Calculated properties

Within r2SCAN meta-GGA, full-Heusler SnHfNi2 (after r2SCAN structural relaxation) is found to have a product ρλ of resistivity and mean free path (constant mean free path) of 13.6 ×10⁻¹⁶ Ω m².
A W atom (in Cl5W; bonded to 5 Cl, and to O of the surface) of reacted WCl6 (split into Cl5W (on Ir and O) and Cl (on Ir)) on p(2×2)-O/Ir(111) (0.25 ML, fcc hollow) (areal coverage of 0.98 per square nanometer) was studied in r²SCAN+rVV10 (remark: other products may be lower), where its shortest bond length W-Cl equals 2.25 Å, its longest bond length W-Cl equals 2.51 Å, its bond length W-O (to the surface) equals 1.76 Å and its height above the adsorbate-free surface's top heavy atom equals 2.3 Å.
Within DD-RSH-CAM, H on O's site in HfZrO4 [P21] (an ordered alloy, on the 2a site with 2 Zr + 1 Hf + 1 O neighbours at a mean 2.21 Å) (remark: this charge state isn't settled) is found to have a distance from the H atom to its nearest neighbour, Zr (charge -2) of 1.99 Å, a displacement of the H atom from the lattice site (charge -2) of 0.48 Å, a distance from the H atom to its nearest neighbour, Zr (charge -3) of 1.88 Å and a displacement of the H atom from the lattice site (charge -3) of 0.74 Å.
Within HSE06 hybrid DFT, a single Cl-for-O substitution in amorphous-phase InGaZnO4 (on the oxygen site formerly bound to gallium at 1.90 Å, zinc at 2.13 Å and indium at 2.18 and 2.25 Å) (remark: a learned potential made the glass; not checked against measurements; one site in one model; includes a lasting rearrangement of the glass) is found to have a reaction energy of filling the O vacancy (negative if favourable) (from ½Cl2, charge 0 when empty and +1 when filled, Fermi level at the conduction band minimum) of -2.13 eV and a reaction energy of filling the O vacancy (negative if favourable) (from ½Cl2, charge +2 when empty and +1 when filled, Fermi level at the conduction band minimum) of -2.24 eV.
Within transition-state theory on optB88-vdW//r²SCAN+rVV10, the reaction Ru(tmm)(CO)3 → RuC7H6O3(NH2)* (in which the surface's Si-N bond parts, with what it took from the surface in brackets; Ru(tmm)(CO)3 = tricarbonyl(trimethylenemethane)ruthenium) on amorphous Si3N4 surface with 4.3 NH2 nm⁻² and 4.3 NH nm⁻² (1.16 nm² supercell, gas pressure 10 Pa) (remark: r2SCAN+rVV10 missed its lab check on sticking probabilities; its edge-sharing tetrahedra may be unusually reactive; one patch of a glass that a learned potential made; the slab has a lower form; with estimated vibrations) is found to have a log10 of the rate constant of the reaction from the adsorbed state in s⁻¹ (250 °C) of -4.7.
The Y–vacancy complex (YAl–VAl) in AlN (aluminum nitride) (M_tot = 2 μ_B at q = -1, M_tot = 1 μ_B at q = -2, metastable state at q = -1) was studied in HSE06 hybrid DFT (remark: such energies were too low in their lab check), where its vertical emission energy if radiative (electron capture at charge -1) equals 2.63 eV, its vertical photoionization energy (electron release from charge -2) equals 4.07 eV, its vertical emission energy if radiative (hole capture at charge -2) equals 1.52 eV and its vertical photoionization energy (hole release from charge -1) equals 2.96 eV.
Within r2SCAN meta-GGA, an In atom (neighbours O at 2.08, 2.08, 2.11 and 2.14 Å; H at 1.97 Å; nearest metal In at 3.00 Å; 1.97 Å from the defect) at interstitial H (charge 0; as H on metal; nearest metals Zn at 1.9 Å, In at 2.0 Å, Ga at 2.6 Å, In at 2.9 Å and Zn at 3.0 Å) in In-Ga-Zn oxide (amorphous, 3:1:2 metal atomic ratio) (remark: a learned potential made the glass; the structure isn't a minimum in HSE06; this form is never the stable one in HSE06) is found to have a net s spin on the atom (in its PAW sphere) of -0.008 electrons, a net p spin on the atom (in its PAW sphere) of 0.003 electrons and a net d spin on the atom (in its PAW sphere) of 0.023 electrons.
The initial uptake of dichlorobis(cyclopentadienyl)hafnium after the inhibitor aniline (100 Pa; a full layer wherever it stays) on clean W(110) compared with amorphous SiO2 with an OH density of 4.1 nm⁻² (precursor pressure at the surface 10 Pa) was studied in transition-state theory on optB88-vdW//r²SCAN+rVV10 (no better than guessing on published processes) (remark: r2SCAN+rVV10 missed its lab check on sticking probabilities; first steps on ideal surfaces, not a film's selectivity; one patch of a glass that a learned potential made; the reference surface relaxed to a lower form; the slab has a lower form; this approach missed its lab check on selectivity; uptake on SiO2 may be too low; uptake on W(110) may be too high), where its log10 of the uptake rate on W(110) over that on SiO2 (250 °C) equals 0.7 and its log10 of the uptake rate on W(110) over that on SiO2 (350 °C) equals 0.8.
the OAc⁻ + Ni(OAc) fragmentation channel in DEA to gaseous Ni(OAc)2 was studied in B2GP-PLYP-D3(BJ)//ωB97X-D3(BJ) (remark: not checked against measurements; a ground state's spin is unsure), where its thermochemical threshold energy at 0 K equals 0.59 eV.
Within transition-state theory on r²SCAN+rVV10, H2O adsorbed on a full inhibitor layer of aniline (bound by aniline → C6H6N* + ½ H2; 2.0 per nm²) on bare Co(0001) surface (1.47 nm² supercell, gas pressure 10 Pa) (remark: this method missed its lab check on layers' densities and losses; includes a rearrangement of the surface) is found to have a log10 of the equilibrium fractional coverage by the intact molecule, ignoring reactions (250 °C) of -4.0.
Within ωB97M-V//r²SCAN+rVV10, the reaction O-H* + RuCpEt(CO)2 → O-Ru(C5H5)(CO)2* + C2H6 (RuCpEt(CO)2 = dicarbonyl(cyclopentadienyl)(ethyl)ruthenium) on a-Ta2O5 with an OH site density of 4.7 sites/nm² (surface cell area 1.27 nm²) (remark: r2SCAN+rVV10 missed its lab check on barriers; one patch of a glass that a learned potential made; the slab has a lower form) is found to have an activation barrier (from the adsorbed state) of 1.19 eV and a transition-state energy (relative to the separated reactants) of -0.01 eV.
Within rev-vdW-DF2 on r²SCAN+rVV10 geometries, one bismuth atom on an unsupported 1T-PtSe2 monolayer with two selenium vacancies, one on each side, at the closest possible distance (remark: the same calculation in r2SCAN+rVV10 missed its lab check; may not be converged) is found to have a binding energy (at its deepest site, against the free atom, positive if bound) of 3.85 eV, an energy relative to the free atom (at the transition state for passing through) of -2.11 eV, an energy relative to an adatom on the pristine sheet (at its deepest site) of -2.76 eV and an energy relative to an adatom on the pristine sheet (at the transition state for passing through) of -1.02 eV.